First-principles data

## ZnInSbSe (space group No. 160)
r²SCAN+rVV10 results
enthalpy of formation: -0.38 eV per atom

## Pt2AgGa (space group P4/mmm)
r²SCAN results
enthalpy of formation: -0.35 eV per atom

## AgCuAl2Te2Se2 (space group C2)
r²SCAN+rVV10 results
magnetization M: 0.00 Bohr magnetons per atom

## V5Ge3B (space group No. 193)
r²SCAN results
bulk modulus: 134 GPa